Computed values

| compound | space group | lab value | method | result |
|---|---|---|---|---|
| Mg4N12P6Te | I-43m | - | r2SCAN meta-GGA | ρ 3.24 g/cm³; energy relative to competing phases -91 meV/atom; E_coh per atom 4.73 eV/atom |
| Ca3I2Sn | P-3m1 | - | r²SCAN+rVV10 | ρ 3.73 g/cm³; energy relative to competing phases 240 meV/atom; E_coh per atom 3.24 eV/atom; DOS(EF) 0.70 per eV per atom |
| Ru3V | Pm-3m | - | DFT (PBEsol) | ρ 11.09 g/cm³; energy relative to competing phases 75 meV/atom; DOS(EF) 1.12 per eV per atom |
| Al3As2LiSi | P3m1 | - | r2SCAN meta-GGA | ρ 3.07 g/cm³; energy relative to competing phases 26 meV/atom; E_coh per atom 3.69 eV/atom |
| Ge2LuNiZn | I-4m2 | - | DFT (PBEsol) | ρ 9.25 g/cm³; DOS(EF) 0.21 per eV per atom |
| SrSnN2 | R-3m | - | r2SCAN meta-GGA | ρ 6.74 g/cm³; energy relative to competing phases 83 meV/atom; E_coh per atom 4.07 eV/atom |
| HfMn2Co4Si | P4/mmm | - | r2SCAN meta-GGA | ρ 9.34 g/cm³; energy relative to competing phases 58 meV/atom; E_coh per atom 4.91 eV/atom; DOS(EF) 0.27 per eV per atom |
| O2Si7Y2 | R-3m | - | r2SCAN meta-GGA | ρ 3.31 g/cm³; energy relative to competing phases 11 meV/atom; E_coh per atom 5.52 eV/atom |
| D03-ordered triiron aluminide | - | density = 6.72 g/cm³ (DO3, listed for Cr-containing Fe3Al (about 5% Cr, minor Mo, Nb, Zr, B)) | r2SCAN meta-GGA | ρ 6.67 g/cm³; energy relative to competing phases 46 meV/atom; E_coh per atom 4.54 eV/atom; DOS(EF) 1.13 per eV per atom |
| As2Ge3HgSi4 | C2 | - | r²SCAN+rVV10 | ρ 5.09 g/cm³; energy relative to competing phases 96 meV/atom; E_coh per atom 3.78 eV/atom |
| Mo3Re5Zr4 | P-6m2 | - | r2SCAN meta-GGA | ρ 12.38 g/cm³; energy relative to competing phases 11 meV/atom; E_coh per atom 6.68 eV/atom; DOS(EF) 0.85 per eV per atom |
| MgIn2Se2S2 | P2/m | - | r²SCAN+rVV10 | ρ 5.08 g/cm³; energy relative to competing phases 83 meV/atom; E_coh per atom 3.58 eV/atom |